Computed values

Task: estimate the r²SCAN result for trigonal HfLa$_{2}$O$_{4}$ (space group P3m1, #156) (remark: the magnetic order is undecided).
Answer: maximum local moment m$_{max}$ 0.18 μB, μ_0M_s 0.02 T, magnitude of the spin polarization at the Fermi level 28 % and energy of the lowest non-ferromagnetic order relative to the ferromagnetic state 3 meV per magnetic atom

Task: estimate the r2SCAN with spin-orbit coupling result for orthorhombic HgNa$_{2}$Sn (space group Cmcm, #63).
Answer: signed inversion gap at the r2SCAN level (positive if normal, negative if inverted) -0.47 eV